Q: What does ωB97M-V/SMD//B3LYP-D4 with no outer waters give for the aqueous species Cr(NH3)3(OH)(H2O)2²⁺ (octahedral, spin multiplicity 4)?
A: The Cr IAO atomic charge is 1.50 e, the ⟨q_IAO(NH3)⟩ per ligand is 0.25 e, the hydroxide ligand IAO charge is -0.56 e, the ⟨q_IAO⟩ of the H₂O ligands is 0.16 e, the highest IAO charge on any H atom is 0.443 e and the electron spin population at the chromium centre is 2.98.

Q: What does ωB97M-V/SMD//B3LYP-D4 with no outer waters give for the aqueous species Cr(OH)(H2O)5²⁺ (octahedral, spin multiplicity 4)?
A: The Cr IAO atomic charge is 1.58 e, the ⟨q_IAO⟩ of the H₂O ligands is 0.19 e, the hydroxide ligand IAO charge is -0.53 e, the highest IAO charge on any H atom is 0.449 e and the electron spin population at the chromium centre is 2.90.

Q: What does ωB97M-V/SMD//B3LYP-D4 with no outer waters give for CrF(OH)3(H2O)2⁻ (aq) (octahedral, spin multiplicity 4)?
A: The Cr IAO atomic charge is 1.52 e, the IAO atomic charge of the fluorine ligand is -0.76 e, the average IAO charge per hydroxide ligand is -0.67 e, the ⟨q_IAO⟩ of the H₂O ligands is 0.12 e, the highest IAO charge on any H atom is 0.429 e and the electron spin population at the chromium centre is 2.88.

Task: estimate the ωB97M-V/SMD//B3LYP-D4 with no outer waters result for [CrO2(H3SiO4)(OH)] in water (tetrahedral, singlet, ligand bound by 1 O, protonated at O ×3; ligand, in any protonation state: silicate).
Answer: Cr IAO atomic charge 1.50 e, sum of IAO partial charges over the atoms of the H3SiO4 ligand -0.34 e, mean intrinsic atomic orbital (IAO) charge per oxo group -0.44 e, hydroxide ligand IAO charge -0.27 e and highest IAO charge on any H atom 0.437 e